DFT results

A Si atom (bonded to 2 H, and to N of the surface) of intact adsorbed SiH2 on β-Si$_{3}$N$_{4}$ (0001) with surface densities of 6.0 nm⁻² for NH$_{2}$ and 6.0 nm⁻² for NH (surface concentration Γ = 0.67 nm⁻²) was studied in r2SCAN on r2SCAN+rVV10 geometries, where its Si Bader charge (ground state) equals 1.36 e, its net Bader charge of the core-ionized silicon atom, core-hole charge included equals 1.13 e and its ΔN$_{Bader}$ of the adsorbate (core-hole state minus ground state, overestimates charge transfer) equals 0.37.